Computed values

transition-state theory on r2SCAN+rVV10 gives (cyclopentadienyl)tris(dimethylamido)zirconium adsorbed on a full inhibitor layer of (dimethylamino)trimethylsilane (bound by SiMe3(NMe2) + H* → SiC3H9* + C2H7N; 2.8 per nm²), less one molecule per cell, on amorphous SiO2 with 4.1×10¹⁴ OH/cm² (supercell area of 1.45 nm²) (remark: not checked against measurements; one patch of a glass that a learned potential made; the slab has a lower form; with estimated vibrations) a molecular desorption activation energy from the local Arrhenius slope at 250 °C of 0.63 eV, a log10 of the prefactor of molecular desorption in s⁻¹ at 250 °C of 19.0, a log10 of the rate constant for non-dissociative desorption in s⁻¹ at 150 °C of 11.5 and a log10 of the rate constant for non-dissociative desorption in s⁻¹ at 250 °C of 13.0.
transition-state theory on optB88-vdW//r2SCAN+rVV10 predicts that Hf(NO3)4 adsorbed on a full inhibitor layer of acetic acid (bound by AcOH + OH* → C2H3O2* + H2O; 6.7 per nm²), less one molecule per cell, on amorphous HfO2 with 6.7×10¹⁴ OH/cm² (supercell area of 1.19 nm²) (remark: not checked against measurements; one patch of a glass that a learned potential made; with estimated vibrations) has a molecular desorption activation energy from the local Arrhenius slope at 250 °C of 1.55 eV, a log10 of the rate constant for non-dissociative desorption in s⁻¹ at 150 °C of 2.2, a log10 of the rate constant for non-dissociative desorption in s⁻¹ at 250 °C of 5.8 and a log10 of the rate constant for non-dissociative desorption in s⁻¹ at 350 °C of 8.2.
transition-state theory on optB88-vdW//r2SCAN+rVV10 predicts that WF6 adsorbed on a full inhibitor layer of bis(dimethylamino)dimethylsilane (bound by SiMe2(NMe2)2 → SiC4H12N* + C2H6N*; 1.3 per nm²), less one molecule per cell, on bare W(110) (1.48 nm² cell) (remark: not checked against measurements; with estimated vibrations) has a molecular desorption activation energy from the local Arrhenius slope at 400 °C of 2.41 eV, a log10 of the rate constant for non-dissociative desorption in s⁻¹ at 250 °C of -5.6, a log10 of the rate constant for non-dissociative desorption in s⁻¹ at 400 °C of -0.4 and a log10 of the rate constant for non-dissociative desorption in s⁻¹ at 550 °C of 2.9.
transition-state theory on r2SCAN+rVV10 gives bis(cyclopentadienyl)nickel adsorbed on a full inhibitor layer of (dimethylamino)trimethylsilane (bound by SiMe3(NMe2) → SiC5H14N* + ½ H2; 1.9 per nm²) on clean (0001) facet of Ru (supercell area of 1.57 nm²) (remark: not checked against measurements; with estimated vibrations) a molecular desorption activation energy from the local Arrhenius slope at 250 °C of 0.40 eV, a log10 of the prefactor of molecular desorption in s⁻¹ at 250 °C of 16.7, a log10 of the rate constant for non-dissociative desorption in s⁻¹ at 150 °C of 11.8 and a log10 of the rate constant for non-dissociative desorption in s⁻¹ at 250 °C of 12.8.
transition-state theory on HSE06-D3(BJ)//r2SCAN+rVV10 gives MoCl5 adsorbed on a full inhibitor layer of trimethoxy(phenyl)silane (bound by SiPh(OMe)3 + H* → SiC8H11O2* + CH4O; 1.8 per nm²) on amorphous Al2O3 with 7.2×10¹⁴ OH/cm² (supercell area of 1.11 nm²) (remark: not checked against measurements; one patch of a glass that a learned potential made; the slab has a lower form; with estimated vibrations) a molecular desorption activation energy from the local Arrhenius slope at 400 °C of 0.95 eV, a log10 of the rate constant for non-dissociative desorption in s⁻¹ at 250 °C of 9.0, a log10 of the rate constant for non-dissociative desorption in s⁻¹ at 400 °C of 11.1 and a log10 of the rate constant for non-dissociative desorption in s⁻¹ at 550 °C of 12.4.
transition-state theory on rev-vdW-DF2//r2SCAN+rVV10 gives MoCl5 adsorbed on a full inhibitor layer of 1,2-ethanedithiol (bound by ethanedithiol → C2H5S2* + ½ H2; 3.4 per nm²), less one molecule per cell, on TiN(100) (clean surface) (supercell area of 1.78 nm²) (remark: not checked against measurements; the reference layer relaxed to a lower form; with estimated vibrations) a molecular desorption activation energy from the local Arrhenius slope at 400 °C of 3.10 eV, a log10 of the rate constant for non-dissociative desorption in s⁻¹ at 250 °C of -10.6, a log10 of the rate constant for non-dissociative desorption in s⁻¹ at 400 °C of -3.9 and a log10 of the rate constant for non-dissociative desorption in s⁻¹ at 550 °C of 0.3.
transition-state theory on HSE06-D3(BJ)//r2SCAN+rVV10 gives H2 adsorbed on Cu2O(100) with 5.6 bridging OH per nm² (a model of copper's native oxide), carrying the product of MoCp2H2 → MoH(C5H5)2* + H* (supercell area of 1.43 nm²) (remark: not checked against measurements) a molecular desorption activation energy from the local Arrhenius slope at 250 °C of 0.03 eV, a log10 of the rate constant for non-dissociative desorption in s⁻¹ at 150 °C of 12.0, a log10 of the rate constant for non-dissociative desorption in s⁻¹ at 250 °C of 12.1, a log10 of the rate constant for non-dissociative desorption in s⁻¹ at 350 °C of 12.2 and a log10 of the rate constant for non-dissociative desorption in s⁻¹ at 450 °C of 12.2.
transition-state theory on r2SCAN+rVV10 predicts that Mo(CO)6 adsorbed on a full inhibitor layer of N,N-dimethylaniline (bound by PhNMe2 → C8H10N* + ½ H2; 2.0 per nm²), less one molecule per cell, on clean (110) facet of Mo (supercell area of 1.54 nm²) (remark: not checked against measurements; the adsorbed molecule has taken so much charge that it has all but reacted; with estimated vibrations) has a molecular desorption activation energy from the local Arrhenius slope at 250 °C of 5.64 eV, a log10 of the prefactor of molecular desorption in s⁻¹ at 250 °C of 20.5, a log10 of the rate constant for non-dissociative desorption in s⁻¹ at 150 °C of -46.7, a log10 of the rate constant for non-dissociative desorption in s⁻¹ at 250 °C of -33.8 and a log10 of the rate constant for non-dissociative desorption in s⁻¹ at 350 °C of -25.1.
transition-state theory on optB88-vdW//r2SCAN+rVV10 gives bis(ethylcyclopentadienyl)ruthenium adsorbed on a full inhibitor layer of acetic acid (bound by AcOH + OH* → C2H3O2* + H2O; 4.1 per nm²) on amorphous MoO3 with 4.1 OH/nm² (model of the native oxide on Mo) (supercell area of 1.46 nm²) (remark: not checked against measurements; a structure isn't fully relaxed; its electronic state is in doubt; one patch of a glass that a learned potential made; the reference layer relaxed to a lower form; with estimated vibrations) a molecular desorption activation energy from the local Arrhenius slope at 250 °C of 0.84 eV, a log10 of the rate constant for non-dissociative desorption in s⁻¹ at 150 °C of 8.2, a log10 of the rate constant for non-dissociative desorption in s⁻¹ at 250 °C of 10.2 and a log10 of the rate constant for non-dissociative desorption in s⁻¹ at 350 °C of 11.4.
transition-state theory on r2SCAN+rVV10 predicts that (cyclopentadienyl)tris(dimethylamido)hafnium adsorbed on fully OH-covered 4H-SiC(0001) with one OH on each top Si site (supercell area of 0.98 nm²) (remark: not checked against measurements; on the hexagonally stacked one of this polytype's two terraces) has a molecular desorption activation energy from the local Arrhenius slope at 250 °C of 0.65 eV, a log10 of the prefactor of molecular desorption in s⁻¹ at 250 °C of 19.1, a log10 of the rate constant for non-dissociative desorption in s⁻¹ at 150 °C of 11.3 and a log10 of the rate constant for non-dissociative desorption in s⁻¹ at 250 °C of 12.8.
transition-state theory on ωB97M-V//r2SCAN+rVV10 gives tetrakis(dimethylamido)hafnium adsorbed on a full inhibitor layer of 1,2-ethanedithiol (bound by ethanedithiol + NH2* → C2H5S2* + NH3; 3.4 per nm²), less one molecule per cell, on amorphous Si3N4 with surface densities of 4.3 NH2 and 4.3 NH per nm² (supercell area of 1.16 nm²) (remark: not checked against measurements; one patch of a glass that a learned potential made; the reference layer relaxed to a lower form; the slab has a lower form; with estimated vibrations) a molecular desorption activation energy from the local Arrhenius slope at 250 °C of 1.02 eV, a log10 of the rate constant for non-dissociative desorption in s⁻¹ at 150 °C of 8.2, a log10 of the rate constant for non-dissociative desorption in s⁻¹ at 250 °C of 10.5 and a log10 of the rate constant for non-dissociative desorption in s⁻¹ at 350 °C of 12.1.
transition-state theory on rev-vdW-DF2//r2SCAN+rVV10 predicts that H2O adsorbed on a full inhibitor layer of acetic acid (bound by AcOH + OH* → C2H3O2* + H2O; 3.8 per nm²) on disordered RuO2 layer on Ru(0001), with 3.8 OH per nm² (a model of ruthenium's native oxide) (1.57 nm² cell) (remark: r2SCAN+rVV10 missed its lab check on layers' densities and losses; its electronic state is in doubt; one patch of a glass that a learned potential made) has a molecular desorption activation energy from the local Arrhenius slope at 250 °C of 1.04 eV, a log10 of the rate constant for non-dissociative desorption in s⁻¹ at 150 °C of 4.9, a log10 of the rate constant for non-dissociative desorption in s⁻¹ at 250 °C of 7.3, a log10 of the rate constant for non-dissociative desorption in s⁻¹ at 350 °C of 8.9 and a log10 of the rate constant for non-dissociative desorption in s⁻¹ at 450 °C of 10.0.
transition-state theory on optB88-vdW//r2SCAN+rVV10 gives HfCl4 adsorbed on Cl(0.5 ML, fourfold hollow)/Cu(100) in a c(2×2) structure (supercell area of 1.01 nm²) (remark: not checked against measurements) a molecular desorption activation energy from the local Arrhenius slope at 250 °C of 0.42 eV, a log10 of the rate constant for non-dissociative desorption in s⁻¹ at 150 °C of 11.1, a log10 of the rate constant for non-dissociative desorption in s⁻¹ at 250 °C of 12.1, a log10 of the rate constant for non-dissociative desorption in s⁻¹ at 350 °C of 12.7 and a log10 of the rate constant for non-dissociative desorption in s⁻¹ at 450 °C of 13.1.
transition-state theory on optB88-vdW//r2SCAN+rVV10 gives H2 adsorbed on Si(100)-(2×1), with one H on each dimer atom, carrying the product of Si-H* + Ru(cymene)(chd) → Si-Ru(cymene)(chd·H)* (1.18 nm² cell) (remark: not checked against measurements; the precursor's own reaction is doubtful) a molecular desorption activation energy from the local Arrhenius slope at 250 °C of 0.02 eV, a log10 of the rate constant for non-dissociative desorption in s⁻¹ at 150 °C of 11.7, a log10 of the rate constant for non-dissociative desorption in s⁻¹ at 250 °C of 11.7, a log10 of the rate constant for non-dissociative desorption in s⁻¹ at 350 °C of 11.7 and a log10 of the rate constant for non-dissociative desorption in s⁻¹ at 450 °C of 11.7.
transition-state theory on optB88-vdW//r2SCAN+rVV10 gives RuO4 adsorbed on Si0.5Ge0.5(100) whose mixed Si-Ge dimers bear OH on Si and H on Ge, on alternating sides of the row (supercell area of 1.22 nm²) (remark: not checked against measurements; a lower, reacted state exists; an electron probably moves on adsorption; one random arrangement of the alloy) a molecular desorption activation energy from the local Arrhenius slope at 250 °C of 0.82 eV, a log10 of the rate constant for non-dissociative desorption in s⁻¹ at 150 °C of 6.1, a log10 of the rate constant for non-dissociative desorption in s⁻¹ at 250 °C of 8.0, a log10 of the rate constant for non-dissociative desorption in s⁻¹ at 350 °C of 9.3 and a log10 of the rate constant for non-dissociative desorption in s⁻¹ at 450 °C of 10.2.
transition-state theory on r2SCAN+rVV10 predicts that (cyclopentadienyl)tris(dimethylamido)hafnium adsorbed on clean (111) facet of Pt (supercell area of 1.07 nm²) (remark: its electronic state is in doubt) has a molecular desorption activation energy from the local Arrhenius slope at 250 °C of 3.25 eV, a log10 of the prefactor of molecular desorption in s⁻¹ at 250 °C of 23.4, a log10 of the rate constant for non-dissociative desorption in s⁻¹ at 150 °C of -15.3, a log10 of the rate constant for non-dissociative desorption in s⁻¹ at 250 °C of -7.9, a log10 of the rate constant for non-dissociative desorption in s⁻¹ at 350 °C of -2.9 and a log10 of the rate constant for non-dissociative desorption in s⁻¹ at 450 °C of 0.7.